DFT results

r2SCAN ΔSCF predicts that a pair made of a chlorine atom occupying an oxygen lattice site and a hydrogen interstitial defect in cuprite Cu2O (charge -2, atom: Cl with 5 Cu at 2.24 to 2.67 Å and 1 O at 2.82 Å, part of the defect) (remark: such values missed their lab check, which had only other elements) has a ΔEB(Cl 2p) relative to Cl_O (q = +1) of -4.51 eV, an initial-state component of the Cl 2p XPS chemical shift, referenced to chlorine substituting for oxygen in the +1 charge state of -4.49 eV and a final-state relaxation contribution to the Cl 2p BE shift (reference: Cl on the O sublattice at charge +1) of -0.02 eV.